First-principles data

At the hybrid DFT (HSE06) level, Se on Si's site next to Sn on Si's site in diamond cubic Si (Fd-3m) (charge +1, spin 1/2, about C3v symmetry, nucleus: Se with 3 Si at 2.51 Å and 1 Sn at 2.71 Å, part of the defect, 2.51 Å from the atom with the most spin) (remark: probably depends on the cell's size) shows a net spin on the atom (in its Voronoi cell) of 0.030 electrons, a net s spin on the atom (in its PAW sphere) of 0.048 electrons, a net p spin on the atom (in its PAW sphere) of -0.025 electrons and a net d spin on the atom (in its PAW sphere) of 0.001 electrons.
At the TASK on r²SCAN geometries level, MgZnO2 (Pmc2₁) with 3.12% W on the Mg site, 6.6×10²⁰ W atoms/cm³ (ordered alloy, periodic neutral dopants, undoped r2SCAN lattice, site symmetry m, no SOC) (remark: not checked against measurements; another form is close in energy, and other methods may prefer it) shows a shift on doping of the lowest level into which the valence band edge splits (majority spin) of -0.082 eV, a spectral weight of the lowest level into which the valence band edge splits (majority spin) of 32 %, a shift on doping of the second-lowest level into which the valence band edge splits (majority spin) of 0.033 eV and a spectral weight of the second-lowest level into which the valence band edge splits (majority spin) of 56 %.
According to optB88-vdW//rev-vdW-DF2, SiH4(ad) → SiH3(ad) + H(ad) on Cp/Mo(110) (Cp precoverage 2.3 × 10¹⁴ cm⁻²) (surface cell area 1.75 nm²) (remark: not checked against measurements; an adsorbed state may be short-lived; it may split as it lands) has a reaction energy (each species adsorbed separately) of -0.45 eV.
According to optB88-vdW//rev-vdW-DF2, Ru(CH2CHCHCH2)(CO)3(ads) → Ru(CH2CHCHCH)(CO)3(ads) + H(ads) on Ru(0001) at a CO precoverage of 7.5 nm⁻² (surface cell area 1.59 nm²) (remark: the same calculation in rev-vdW-DF2 missed its lab check on clean surfaces' barriers) has an activation barrier from the adsorbed reactant of 0.98 eV and an energy of the transition state relative to the gas-phase reactant of -1.86 eV.
According to RPBE//rev-vdW-DF2, CH at Ni-terminated Ni2Si(100) (δ phase, b < a < c axis convention) precovered by 13.4 Si per nm² (surface cell area 1.05 nm²) (remark: the same calculation in rev-vdW-DF2 missed its lab check on clean surfaces) has a formation energy (against CH4(g) and H2(g)) of 1.07 eV and a change in adsorption energy from the clean surface (positive if weaker) of -0.92 eV.
At the r²SCAN ΔSCF on r²SCAN+rVV10 geometries level, an Al atom (bonded to 3 C, and to N of the surface) of intact adsorbed AlMe3 on amorphous Si3N4 with 4.3 F and 4.3 NH per nm² (coverage 0.86 per nm²) (remark: its lab check passed, but had no case like this; one small patch, and a learned potential made the glass; the surface is metastable, as it has a lower form; its calibration, in a metal, may not carry over) shows a core-level Al 2p3/2 binding energy (from the vacuum level of the adsorbate-free surface, calibrated to one measured line) of 76.75 eV.
At the DFT (r2SCAN) level, GaN (P63mc) with Sn on 2.78% of the N sites (1.2×10²¹ cm⁻³) (periodic array of neutral dopants, at the undoped r2SCAN lattice, no spin-orbit coupling) (remark: not checked against measurements; one dopant per cell can't show mixed charge states) shows a number of free carriers per dopant in the host's bands of 0.00.
According to HSE06 on r²SCAN geometries, an O atom (bonded to 1 Ga and 3 Zn; 2.99 Å from the defect) at interstitial H (charge +1; as a hydroxyl; nearest metals Ga at 2.4 Å, Zn at 2.5 Å, Zn at 2.6 Å, Zn at 2.8 Å and Ga at 2.9 Å) in amorphous Ga-Zn oxide (Ga:Zn = 1:2) (remark: such values missed their lab check; a learned potential made the glass; includes a lasting rearrangement of the glass) has a quadrupole coupling C_Q of ¹⁷O of -2.30 MHz.
At the hybrid DFT (HSE06) level, Hg on Sn's site in rutile SnO2 (P42/mnm) (in its lowest form at each charge) (remark: the supercell may bias an open shell's anisotropy; it may have changed its form; not checked against measurements) shows a transition level above the valence band top at +2% biaxial strain in the (001) plane (0/-1) of 1.381 eV.
At the r²SCAN+rVV10 level, a Pca2_1 Hf0.5Zr0.5O2 (001) slab in vacuum (6 cation layers) (polarization along c, alternating Hf and Zr planes, 1×2 surface cell, 2 × (OH⁻ on +P, H⁺ on −P), 2 Ga on Hf sites and 1 O vacancy per 53 Å² cell, dopants in the surface cation layer on the −P side) (remark: this method missed its lab check; includes a lasting rearrangement of the host; the doped film is only metastable with the dopants in the middle; includes a lasting rearrangement of the host with the dopants in the middle; includes a rearrangement of a face with the dopants in the middle) shows a segregation energy from the film's middle (negative if favorable) of -0.898 eV per Ga.
According to transition-state theory on r²SCAN+rVV10, the reaction Si-O + CH3OH → Si-OCH3 + H-O of one molecule with one Si-O bond in a-Zn2SiO4 (local environment of one typical 1.65 Å bond: 4 O around the attacked Si, 1 Si and 2 Zn around the leaving O, whose remaining bonds make 90° and 161° with that bond) (remark: not checked against measurements; a learned potential made the glass; other bonds change too; includes the molecule's move from another atom, where it may react more easily; the attacked bond doesn't fully break; no tunnelling or back reaction) has a log10 of the prefactor in s⁻¹ (including the zero-point term, 25 °C) of 15.0, a log10 of the prefactor in s⁻¹ (including the zero-point term, 400 °C) of 14.0 and a log10 of the prefactor in s⁻¹ (including the zero-point term, 900 °C) of 13.7.
At the LAK on r²SCAN geometries level, an O atom (bonded to 2 In, 1 Ga and 1 Zn at 1.84 to 2.30 Å) in amorphous In-Ga-Zn oxide (In:Ga:Zn = 2:1:3) (defect-free, quenched sample 5) (remark: such values missed their lab check; a learned potential made the glass; the sign means little, as η is near 1) shows a quadrupole coupling C_Q of ¹⁷O of -2.31 MHz.
According to HSE06 on r²SCAN geometries, an In atom (bonded to 6 O; 2.64 Å from the defect) at interstitial H (charge -1; as a hydroxyl; nearest metals In at 2.6 Å, In at 2.6 Å, In at 2.6 Å, Ga at 2.7 Å and Zn at 2.9 Å) in amorphous InGaZnO_x (In/Ga/Zn molar ratio 5/1/6) (remark: such values missed their lab check, which had only other elements; a learned potential made the glass; it may ionize in a larger cell; metals trap two of the electrons, and in HSE06 such forms are almost never as stable as charge +1; includes a lasting rearrangement of the glass) has a quadrupole coupling C_Q of ¹¹⁵In of -341 MHz.
According to r²SCAN + harmonic transition-state theory, an O vacancy near the interface of SiO2 on Si0.75Ge0.25(001) strained to Si (2.0 Å into the amorphous SiO2 from interface 1, total charge 0, reaction: Si-Si + NH3 → Si-NH2 + H-Si) (remark: one path at one site in one model; an end point may not be fully relaxed; may include a change elsewhere in the stack; more than one step, with one saddle converged; only H's modes are counted, with one too many at the saddle; no tunnelling; not checked against measurements) has a kinetic isotope effect on the forward rate, hydrogen over deuterium (at 125 °C) of 1.7 and a kinetic isotope effect on the forward rate, hydrogen over deuterium (at 400 °C) of 1.3.
At the r²SCAN+rVV10 on r²SCAN geometries level, the recoil ejection of SiF2(OH) from the surface of reconstructed amorphous SiO2 surface with free OH, with 5.5 HF/nm² added (SiF2(OH) with 1 Si-O bond to the surface given a translational kick straight out along the normal, its Si starting 1.40 Å under the highest atom, in a 1.45 nm² cell at 0 K) (remark: not checked against measurements; a learned potential made the glass) shows a frozen-atom removal energy (to take neutral SiF2(OH) far away with every atom frozen) of 7.73 eV.
At the r²SCAN+rVV10//rev-vdW-DF2 level, the bond scission of adsorbed RhCl(PF3) that gives Rh(PF3)* and Cl* on rhodium (100) (remark: this method puts whole depositions too far uphill; a ligand is bound by another atom than usual) shows a reaction energy (each species adsorbed separately) of -0.42 eV.
At the r²SCAN+rVV10 level, a bilayer of α-In2Se3-type Al2Te3 (fourfold side down) with its upper layer shifted 1/6 of the cell's long diagonal from AbBcA AbBcA stacking (sites lettered from the bottom, anions in capitals, AbBcA BcCaB is at 1/3) (remark: not checked against measurements; rough, as the gap is nearly or fully closed) shows an energy relative to AbBcA BcCaB stacking of 50.91 meV per unit cell, an interlayer spacing between the facing atomic planes of 3.913 Å and an electrostatic potential step (vacuum above minus below) of -2509.9 mV.
According to DFT (r2SCAN), the recoil ejection of HfS from the surface of rearranged form of bare monoclinic HfO2(001), then modified (O replaced by S: 11.4 per nm²) (kick along the outward normal to the group HfS as a whole with ligands that it shared with its neighbours, which has 2 Hf-O, 4 Hf-S and 2 S-Hf bonds to the surface and whose Hf lies 1.36 Å below the highest atom, 1.06 nm² cell at 0 K) has a mean length of its Hf-O bonds to the surface (before the kick) of 2.12 Å, a mean length of its Hf-S bonds to the surface (before the kick) of 2.65 Å, a mean length of its S-Hf bonds to the surface (before the kick) of 2.59 Å, a Hf-S bond length within the group (before the kick) of 2.48 Å, a total Bader charge of the group (before the kick) of 1.23 e and a Bader charge of the kicked Hf (before the kick) of 2.30 e.
According to RPBE//rev-vdW-DF2, Co(tmeda)Cl2 adsorbed on Si-terminated CoSi2(111) precovered with 2.7 N(CH3)2 per nm² (1.49 nm² cell, tmeda: tetramethylethylenediamine) (remark: the same calculation in rev-vdW-DF2 missed its lab check on clean surfaces; a bond is so stretched that an adsorbate may be little more than its pieces; includes a transfer of charge that depends on the cell, and is probably overstated) has an adsorption energy (negative if bound) of 1.02 eV.
At the DFT (r2SCAN) level, vacancy-mediated Nb diffusion in tetragonal Ru2Al3 (I4/mmm) (initial Nb substitution on the Ru sublattice with an Ru vacancy, most stable pair places Nb on an Al site, chemical-potential bounds set by the pure elements or zero vacancy formation energy, no other compounds considered) (remark: this method missed its lab check; an upper bound; diffusion in real samples may be far faster) shows an activation energy of diffusion with equilibrium vacancies (Ru-rich) of 5.56 eV and an activation energy of diffusion with equilibrium vacancies (Al-rich) of 3.65 eV.
At the r²SCAN+rVV10 with PBEsol's Born charges and ε∞ level, perovskite BaTiO3 with 2 Gd for Ba and 1 Ba vacancy in 8 formula units (lowest arrangement found, stress-free, space group P4mm, pseudocubic axes a ≤ b ≤ c, single domain at 0 K and fixed strain) (remark: this method missed its lab check; functionals give different forms of the perovskite cell; the cell is polar, so this may be a frozen ferroelectric's response) shows a mean static permittivity of 45.7, a static permittivity along a of 60.0, a static permittivity along b of 60.0 and a static permittivity along c of 17.0.
According to DFT (r2SCAN), an In atom (bonded to 4 O and 1 H; to 5 O without the defect; 2.09 Å from the defect) at an O vacancy with one H 3.7 Å away (charge -1; as H on metal; the missing O was bonded to 1 In and 2 Zn; the metals nearest to the vacant site are In at 1.7 Å, Zn at 1.8 Å, Zn at 1.9 Å, Zn at 2.5 Å and Zn at 3.2 Å) in amorphous InGaZnO4 with a low mass density of 5.24 g cm⁻³ (remark: such values missed their lab check, which had only other elements; a learned potential made the glass; metals trap two of the electrons, and in HSE06 such forms are almost never as stable as charge +1) has a quadrupole coupling C_Q of ¹¹⁵In of -226 MHz and a field-gradient asymmetry η of 0.02.
At the DFT (r2SCAN) level, a Zn atom (with a share of the trapped electrons; neighbours O at 1.91, 2.00 and 2.09 Å; nearest metal In at 2.51 Å; 3.61 Å from the defect) at interstitial H (charge -1; as a hydroxyl; nearest metals Zn at 2.5 Å, In at 2.6 Å, In at 2.8 Å, Zn at 2.8 Å and In at 3.5 Å) in amorphous indium-zinc oxide (1:1 In:Zn) (remark: such values missed their lab check; a learned potential made the glass; it may ionize in a larger cell; metals trap two of the electrons, and in HSE06 such forms are almost never as stable as charge +1; includes a lasting rearrangement of the glass) shows a quadrupole coupling C_Q of ⁶⁷Zn of -21.8 MHz and a field-gradient asymmetry η of 0.47.
According to LAK on r²SCAN geometries, an O atom (bonded to 2 In and 2 Zn; 3.39 Å from the defect) at an O vacancy (charge 0; the missing O was bonded to 2 In and 2 Zn; nearest metals Zn at 1.7 Å, In at 2.1 Å, In at 2.1 Å, Zn at 2.7 Å and Zn at 3.3 Å) in amorphous indium-zinc oxide (1:2 In:Zn) (remark: such values missed their lab check; a learned potential made the glass; it may ionize in a larger cell) has a quadrupole coupling C_Q of ¹⁷O of 2.21 MHz.